Simulation summary

rhombohedral NiVF₆ in R-3, no. 148
functional: GGA-PBEsol
remark: not the ground state
E_f: -2.38 eV atom⁻¹

Pt2In in P63/mmc
functional: AM05
remark: doubtful: it includes the strain energy of another functional's geometry
E_f: -0.33 eV atom⁻¹

orthorhombic Be₂Cd₃Se₄Te in Imm2, no. 44
functional: MACE-MPA-0 (machine-learned potential)
E_f: -0.56 eV atom⁻¹

Ti4WC4N in R-3m
functional: rSCAN
remark: doubtful: it includes the strain energy of another functional's geometry
E_f: -1.05 eV atom⁻¹

RbCrTe2O8 in P-3
functional: GGA-PBEsol
E_f: -1.24 eV atom⁻¹

trigonal MgCd₂HgTe₄ in P3m1, no. 156, P3m1 ordering, 10% unlike pairs
functional: AM05
remark: doubtful: it includes the strain energy of another functional's geometry
E_f: -0.44 eV atom⁻¹

monoclinic SbSe₂ in C2/m, no. 12, initialized in the C2 phase
functional: rev-vdW-DF2
E_f: -0.22 eV atom⁻¹

hexagonal Ta₂Nb₂TiN₅ in P-6m2, no. 187
functional: GGA-PBEsol
E_f: -1.42 eV atom⁻¹